Calculated properties

crystal & case & theory & remark & average tail tilt angle from the surface normal [degrees] \\
\hline
unmodified ruthenium (0001) & ordered monolayer of the amine C10H6F17N (R-NH2 → RNH2*, R = 1H,1H,2H,2H-perfluorodecyl), areal density 3.17 nm⁻², 2-molecule supercell & rev-vdW-DF2 & this kind of calculation missed its lab check; such tilts were far too large & 35 \\